Computed values

[transition-state theory on r2SCAN+rVV10] methylated a-SiO2 slab modeling SiOCH, bearing 2.8 Si-CH3 groups and 1.4 OH groups per nm², reaction OH* + CF3C2H4SH → C3H4F3S* + H2O, 1.45 nm² supercell, gas pressure 10 Pa (remark: not checked against measurements; one patch of a glass that a learned potential made; the slab may have a lower form): Arrhenius activation energy of the gaseous product's desorption step, 250 °C = 0.25 eV, log10 of the product desorption prefactor in s⁻¹ (250 °C) = 14.4, log10 k_des (k_des in s⁻¹) for the gaseous product at 250 °C = 11.9